diamond-cubic Ge (Fd-3m), In on Ge's site next to a vacancy of Ge, at the measured lattice, charge -3 by DFT (r2SCAN) -> Bader charge of Ge (mean over 6 atoms 2.8 Å from the defect's centre) -0.09 e, Bader charge of Ge (mean over 5 atoms 4.2 Å from the defect's centre) -0.03 e, Bader charge of Ge (mean over 6 atoms 4.9 Å from the defect's centre) -0.01 e
bare Si0.5Ge0.5(100) slab with surface dimers buckled in a p(2 × 2) pattern, surface Ge atom (bonded to 2 Si and Ge, and to Hf of the adsorbate; 0.2 Å below the adsorbate-free surface's top heavy atom; one of 2 alike) beside intact adsorbed HfCl4, at a coverage of 0.82/nm² by r²SCAN on r²SCAN+rVV10 geometries (remark: one random arrangement of the alloy) -> Bader charge of Ge (ground state) -0.28 e, Bader charge of Ge (with the core hole, counting its charge) -0.68 e